| formula | space group | theory | result |
|---|---|---|---|
| monoclinic SrTiInSi2 (strontium titanium indium silicide) | P2_1/m, No. 11 | PET-MAD, harmonic, on a structure that the potential relaxed and DFT didn't | lowest optical phonon at Γ (negative if imaginary) by a learned potential 10 cm⁻¹; highest phonon at Γ without the LO shift by a learned potential 448 cm⁻¹; lowest phonon among the waves that double the cell (negative if imaginary) by a learned potential -80 cm⁻¹; most imaginary phonon (negative, or 0 if there is none) by a learned potential -80 cm⁻¹; top of the phonon spectrum by a learned potential 449 cm⁻¹ |
| orthorhombic SmCoSi2 (samarium cobalt silicide) | Cmcm, No. 63 | a learned potential, harmonic, on a structure that the potential relaxed and DFT didn't | lowest optical phonon at Γ (negative if imaginary) by a learned potential 61 cm⁻¹; highest phonon at Γ without the LO shift by a learned potential 419 cm⁻¹; lowest phonon among the waves that double the cell (negative if imaginary) by a learned potential 60 cm⁻¹; most imaginary phonon (negative, or 0 if there is none) by a learned potential 0 cm⁻¹; top of the phonon spectrum by a learned potential 419 cm⁻¹; mean phonon frequency by a learned potential 218 cm⁻¹ |